Calculated properties

Crystal & Symmetry & System & Method & Remark & Result & experiment \\
\hline
Ba1 Ga1 Zn3 & #107 & - & HSEsol & - & computed electronic band gap 0.00 eV & - \\
As1 C2 Se1 V4 & #187 & - & DFT (PBEsol) & without LO-TO splitting & highest optical phonon frequency at Γ 668 1/cm & - \\
Ba2 Co1 Si1 & #160 & - & r2SCAN+rVV10 & - & computed electronic band gap 0.00 eV & - \\
BaTiO3 & Amm2 & +3.38% shear strain between [100] and [001] & HSE06 hybrid DFT & - & computed direct band gap 4.317 eV & unstrained BaTiO3 (tetragonal, P4mm): smallest direct gap 3.13 eV (single crystal, 298 K, from k^2 extrapolation, optical absorption edge) \\
B4 Nb1 V4 & #87 & - & r2SCAN meta-GGA & without LO-TO splitting & highest optical phonon frequency at Γ 677 1/cm & - \\
B2 Co1 Ni1 Y1 & #119 & - & HSE06 hybrid DFT & - & volume per atom 11.6 Å³ per atom & - \\
Au1 C1 Nb2 & #194 & - & r2SCAN meta-GGA & without LO-TO splitting & highest optical phonon frequency at Γ 632 1/cm & - \\
ordered BiTe$_{0.5}$S$_{0.5}$ & #160 & - & DFT-LDA & without LO-TO splitting & highest optical phonon frequency at Γ 161 1/cm & - \\
As4 Ga4 S1 Zn1 & #160 & - & r2SCAN+rVV10 & - & directional harmonic mean hole mass ⟨1/m$_h$*⟩⁻¹ 0.168 mₑ & - \\
Y2CuO2 & I4/mmm & - & LDA (VWN) & - & D(E) averaged from about 0.2 eV below to about 0.2 eV above E$_F$ 0.236 states/eV per atom & - \\
Cr1 In1 O2 & #166 & - & DFT (PBEsol) & - & D(E) averaged from about 0.4 eV below to about 0.4 eV above E$_F$ 0.375 states/eV per atom; spin polarisation near the Fermi level 71.11 %; maximum local spin moment 2.467 Bohr magnetons & - \\
Cu4 Ru1 Ta1 & #216 & - & DFT (PBEsol) & - & compression modulus 226 GPa & - \\